We ran r²SCAN+D4 on trigonal ZrSeS (P3m1, #156) and found that its heat of formation is -1.69 eV per atom. We ran r²SCAN+U on trigonal LiAgCr2O4 (P-3m1, #164) and found that its heat of formation is -2.03 eV per atom. When rhombohedral Cs2SnI3Cl3 (R3m, #160) is calculated with r²SCAN, the heat of formation is -1.41 eV per atom. When rocksalt lanthanum arsenide is calculated with BEEF-vdW, the heat of formation is -1.56 eV per atom. When it is measured, the formation enthalpy is -73 kcal/mol (NaCl structure).